First-principles data

With DFT (r2SCAN), we obtain for In5Se (No. 12) a 400–700 nm absorption cross section per volume of a sphere in water in the small-particle limit of 13 μm²/μm³ and a 700–1350 nm absorption cross section per volume of a sphere in water in the small-particle limit of 3.1 μm²/μm³. With DFT (r2SCAN), we obtain for CaFe2SiC (Cmcm) a V/N of 13.5 Å³/atom. Calculations on VCrLi4O6 (No. 5) with r2SCAN+U yield a site-resolved magnetic moment (Cr) of 2.36 μB and a site-resolved magnetic moment (V) of 0.10 μB. Calculations on SrPF6Cl (No. 160) with DFT (r2SCAN) yield an electron DOS mass m_de of 0.55 m_0, a N_C (300 K) of 1e+19 per cm³, an energy separation to the next conduction band of 1.37 eV, a m_h of 34 m_0, a valence-band density-of-states effective mass of 27 m_0 and an effective density of states in the valence band at 300 K of 3.6e+21 per cm³. Calculations on Ir2Te3 (No. 60) with DFT (r2SCAN) yield an avg. Bader charge (Ir) of -0.35 e and an avg. Bader charge (Te) of 0.24 e. With r2SCAN+rVV10 shifted to the HSE06 gap, we obtain for C10H10BrNS (P-1) a refractive index at 589 nm in a direction 19° from the a axis of 1.64, a refractive index at 589 nm at 6° to the c axis of 1.98 and a n (λ = 589 nm, E at 43° to b) of 2.10. With DFT (r2SCAN), we obtain for YScInAl (P4mm) a ΔH_f of -0.49 eV atom⁻¹. Calculations on CuNpAs2 (No. 129) with DFT (r2SCAN) yield a number of 6d electrons per neptunium atom in filled states of 2.4, a number of 5f electrons per neptunium atom in filled states of 4.2, an E_F-referenced center of mass of the occupied Np 5f partial DOS of -0.81 eV, a number of 3d electrons per copper atom in filled states of 9.7, an E_F-referenced center of mass of the occupied Cu 3d partial DOS of -3.26 eV and a number of 4s electrons per arsenic atom in filled states of 1.5.